First-principles data

| Crystal | Space group | Functional | E_mix (ref. LaCsSeTe and LaCsSTe, both R3m) [meV/atom] |
|---|---|---|---|
| Cs4La4SeS3Te4 | R3m, rhombohedral | SG4 | 1.158 |
| La2Cs2SeSTe2 | Pm | r²SCAN+D4 | 1.477 |